compound	system	theory	remark	harmonic free energy of adsorption at 10 Pa (200 °C) [eV]	harmonic free energy of adsorption at 10 Pa (300 °C) [eV]	harmonic free energy of adsorption at 10 Pa (400 °C) [eV]
single-atom F adsorbate on the Si termination of tetragonal WSi$_2$(112)	-	RPBE//rev-vdW-DF2	the same calculation in rev-vdW-DF2 missed its lab check on binding energies	-4.24	-4.03	-3.82
Al(EtCp)(CH3)2 adsorbed on Al/Ir-terminated IrAl(110)	-	r²SCAN+rVV10//rev-vdW-DF2	the same calculation in rev-vdW-DF2 missed its lab check on binding energies	-2.04	-1.68	-1.33
adsorbed cyclo[C(CHCH$_3$)CHCHCHCH] on the Si-terminated NiSi$_2$(111) surface	-	optB88-vdW//rev-vdW-DF2	the same calculation in rev-vdW-DF2 missed its lab check on binding energies	-0.75	-0.45	-0.16
adsorbed SiH$_3$Cl on the silicon-terminated (210) surface of HfSi (indexed with b < c < a)	-	rev-vdW-DF2	this method missed its lab check on binding energies	-0.34	-0.08	0.18
CH$_3$C(CH$_3$)O on the (111) surface of rhodium	-	optB88-vdW//rev-vdW-DF2	the same calculation in rev-vdW-DF2 missed its lab check on binding energies	0.46	0.75	1.03
MoCl$_4$ on the (110) surface of molybdenum	-	RPBE//rev-vdW-DF2	the same calculation in rev-vdW-DF2 missed its lab check on binding energies; some starts fell apart, so it may be short-lived	-2.15	-1.86	-1.58
Si(CH$_3$)$_3$(OC(CF$_3$)(CHC(CF$_3$)(O))) adsorbed on the Ir(111) surface	-	rev-vdW-DF2	this method missed its lab check on binding energies	-0.45	-0.10	0.24
MoOCl$_4$ adsorbate on Mo$_3$Si(110), Si-terminated	-	rev-vdW-DF2	this method missed its lab check on binding energies	-2.05	-1.77	-1.48
SiHF3 adsorbed on Si/Ti-terminated Ti5Si3(0001)	-	rev-vdW-DF2	this method missed its lab check on binding energies; the program warned about an electronic state	-0.62	-0.35	-0.10
AlI on Al-terminated γ-TiAl(110)	-	RPBE//rev-vdW-DF2	the same calculation in rev-vdW-DF2 missed its lab check on binding energies	-0.88	-0.64	-0.39
MoOCl$_4$/β-Mo$_2$N(001) (mixed Mo/N termination)	-	optB88-vdW//rev-vdW-DF2	the same calculation in rev-vdW-DF2 missed its lab check on binding energies; some starts fell apart, so it may be short-lived	-4.84	-4.55	-4.26
atomic F adsorbed on Al-terminated RuAl(100)	-	r²SCAN+rVV10//rev-vdW-DF2	the same calculation in rev-vdW-DF2 missed its lab check on binding energies	-4.72	-4.52	-4.32
TiCl$_4$ adsorbate on Al$_3$Ti(110), Al-terminated	-	RPBE//rev-vdW-DF2	the same calculation in rev-vdW-DF2 missed its lab check on binding energies	0.27	0.54	0.80
Al(N(CH$_3$)$_2$)3 on the Al/Co-terminated CoAl(110) surface	-	rev-vdW-DF2	this method missed its lab check on binding energies	-1.07	-0.77	-0.47
CH3NC(CH3)NCH2 adsorbed on Al-terminated θ-CuAl2(001)	-	r²SCAN+rVV10//rev-vdW-DF2	the same calculation in rev-vdW-DF2 missed its lab check on binding energies	-2.31	-2.00	-1.70
Ru(CO)$_4$ on the (0001) surface of ruthenium	-	RPBE//rev-vdW-DF2	the same calculation in rev-vdW-DF2 missed its lab check on binding energies; some starts fell apart, so it may be short-lived	-0.63	-0.31	0.00
atomic I adsorbed on Mo/Si-terminated tetragonal MoSi2(110)	-	RPBE//rev-vdW-DF2	the same calculation in rev-vdW-DF2 missed its lab check on binding energies	-1.35	-1.15	-0.95
SiHCl$_3$ on the (110) surface of tungsten	-	rev-vdW-DF2	this method missed its lab check on binding energies; some starts fell apart, so it may be short-lived	0.65	0.89	1.13
SiH$_2$Cl$_2$ on the (111) surface of copper	-	r²SCAN+rVV10//rev-vdW-DF2	the same calculation in rev-vdW-DF2 missed its lab check on binding energies	0.32	0.57	0.81
cyclo[C(CH2CH3)CH2CH2CH2CH] adsorbed on Ni/Si-terminated NiSi(010) (axes b < a < c)	-	optB88-vdW//rev-vdW-DF2	the same calculation in rev-vdW-DF2 missed its lab check on binding energies	-0.50	-0.21	0.08
Hacac adsorbed on Al/Rh-terminated RhAl(110)	Hacac: acetylacetone (enol)	rev-vdW-DF2	this method missed its lab check on binding energies	0.34	0.67	0.98
IrCl3 adsorbate on IrSi(011) with Si termination, indexed with axes b < a < c	-	r²SCAN+rVV10//rev-vdW-DF2	the same calculation in rev-vdW-DF2 missed its lab check on binding energies; a bond is so stretched that an adsorbate may be little more than its pieces; some starts fell apart, so it may be short-lived	-3.55	-3.27	-2.99
SiI3CH3 adsorbed on Si-terminated TiSi(210) (axes b < c < a)	-	rev-vdW-DF2	this method missed its lab check on binding energies; an adsorbate has partly split; some starts fell apart, so it may be short-lived	-0.64	-0.38	-0.11
CH2CHCHCCH2 adsorbed on Si-terminated PtSi(011) (axes b < a < c)	-	r²SCAN+rVV10//rev-vdW-DF2	the same calculation in rev-vdW-DF2 missed its lab check on binding energies	-1.90	-1.61	-1.32
Al(CH$_3$)Br$_2$ adsorbate on Al$_3$Ta(110), Al-terminated	-	RPBE//rev-vdW-DF2	the same calculation in rev-vdW-DF2 missed its lab check on binding energies	0.15	0.42	0.68
H$_2$O on the mixed cobalt/silicon-terminated CoSi (100) surface	-	rev-vdW-DF2	this method missed its lab check on binding energies	0.45	0.66	0.88
HCl adsorbed on Si-terminated C54-TiSi2(111)	-	optB88-vdW//rev-vdW-DF2	the same calculation in rev-vdW-DF2 missed its lab check on binding energies	0.70	0.89	1.07
C$_6$H$_6$ on the (111) surface of nickel	-	rev-vdW-DF2	this method missed its lab check on binding energies	-0.57	-0.31	-0.05
Si$_2$H$_6$ adsorbate on a Sc/Si-terminated ScSi(010) slab (bulk axes c < a < b)	-	optB88-vdW//rev-vdW-DF2	the same calculation in rev-vdW-DF2 missed its lab check on binding energies	-0.63	-0.36	-0.10
CO2 adsorbed on Co(0001)	-	r²SCAN+rVV10//rev-vdW-DF2	the same calculation in rev-vdW-DF2 missed its lab check on binding energies	0.72	0.90	1.09
cyclo[CH2CH2CH2CH2CH2CH2] adsorbed on Si-terminated Mo5Si3(110)	-	optB88-vdW//rev-vdW-DF2	the same calculation in rev-vdW-DF2 missed its lab check on binding energies	0.49	0.71	0.93
HN(CH$_3$)$_2$ adsorbed on Ni-terminated δ-Ni$_2$Si(100) (axes b < a < c)	-	r²SCAN+rVV10//rev-vdW-DF2	the same calculation in rev-vdW-DF2 missed its lab check on binding energies	-0.41	-0.16	0.08